Simulation summary

SevenNet-0 (machine-learned potential) predicts that Ba₂TiRuO₆ (Amm2) has a formation energy of -2.46 eV/atom.
PW91 predicts that MoSiC₂ (P3m1) has a formation energy of 0.16 eV/atom.
PBE+D3(BJ) gives ordered NbS₁.₅Se₀.₅ (P3m1) a formation energy of -1.08 eV/atom.
SevenNet-0 (machine-learned potential) gives ordered Cd₀.₄Hg₀.₄Zn₀.₂Te (R3m) a formation energy of -0.36 eV/atom.
r2SCAN meta-GGA predicts that Ba₃MgP₂O (P4/mmm) (remark: doubtful: it includes the strain energy of another functional's geometry) has a formation energy of -1.43 eV/atom.
revPBE predicts that RuAg (P4/mmm) has a formation energy of 0.65 eV/atom.
PET-OMat-S+D3(BJ) (machine-learned potential) predicts that a sheet of ZrSSe has a formation energy of -1.40 eV/atom.
DFT-LDA gives tin(IV) nitride (I-43d) (remark: doubtful: it includes the strain energy of another functional's geometry) a formation energy of 0.04 eV/atom.
optB88-vdW predicts that ordered Zr₀.₅Ti₀.₅NbN₂ (R3m) (remark: doubtful: it includes the strain energy of another functional's geometry) has a formation energy of -1.55 eV/atom.
DFT-LDA predicts that CuScF₂Cl₂ (P4mm) has a formation energy of -2.49 eV/atom.
vdW-DF-cx predicts that MgCu2-type SrAl₂ has a formation energy of -0.37 eV/atom.
MACE-MPA-0 (machine-learned potential) predicts that SrAl2ZrO6 (P4/mmm) has a formation energy of -3.04 eV/atom.
DFT (PBE) predicts that BaHgO₂ (R-3m) has a formation energy of -1.62 eV/atom.
DFT (PBE) gives Ag₄In₂SnSb (Pmm2) a formation energy of 0.06 eV/atom.
DFT (PBE) predicts that PtNi₃Ge₄ (Pm) (remark: doubtful: it includes the strain energy of another functional's geometry) has a formation energy of -0.28 eV/atom.
optB88-vdW predicts that HfZr₅N₆ (P-6m2) (remark: doubtful: it includes the strain energy of another functional's geometry) has a formation energy of -1.98 eV/atom.
MACE-MPA-0 (machine-learned potential) predicts that Fe2Co2PtNi (P4/mmm) has a formation energy of -0.02 eV/atom.
DFT (PBE) predicts that GaAlN2 (P3m1) (P3m1 order with 33% unlike pairs) (remark: doubtful: it includes the strain energy of another functional's geometry) has a formation energy of -1.06 eV/atom.
LAK gives AlBNAs (Pmm2) (remark: doubtful: it includes the strain energy of another functional's geometry) a formation energy of -0.18 eV/atom.
SevenNet-l3i5 (machine-learned potential) gives Li₆AsPO₈ (P23) a formation energy of -2.05 eV/atom.
PET-OMat-S (machine-learned potential) gives ordered PtCuIn₀.₅Al₀.₅ (P-6m2) a formation energy of -0.38 eV/atom.
PBE+D3 predicts that In2Al5Sb7 (I-4m2) (remark: doubtful: it includes the strain energy of another functional's geometry) has a formation energy of -0.14 eV/atom.
DFT (PBE) predicts that ordered Ga₀.₇₅In₀.₂₅Bi (Cm) has a formation energy of 0.04 eV/atom.
LAK predicts that InGaS₃ (Cm) (remark: doubtful: it includes the strain energy of another functional's geometry) has a formation energy of -0.76 eV/atom.
rev-vdW-DF2 predicts that Ti₄C₂Ge (R3m) has a formation energy of -0.33 eV/atom.
r2SCAN meta-GGA gives WGe₂SiO₈ (Cmm2) (remark: doubtful: it includes the strain energy of another functional's geometry) a formation energy of -1.99 eV/atom.
PET-OMat-S (machine-learned potential) predicts that Zr2PtNi (P4/mmm) has a formation energy of -0.64 eV/atom.
LAK gives ordered Hf₀.₅Zr₀.₅N (P-6m2) a formation energy of -1.80 eV/atom.
DFT (PBE) gives MgCoO₂ (Pmn2₁) (remark: not the ground state) a formation energy of -1.61 eV/atom.
TPSS predicts that MgZn3O4 (I-42m) has a formation energy of -1.75 eV/atom.
PBE+U gives V₄Mn₂Fe₃O₁₈ (P-1) a formation energy of -2.00 eV/atom.
PET-OMat-S (machine-learned potential) gives PdNi₃ (P4/mmm) a formation energy of 0.03 eV/atom.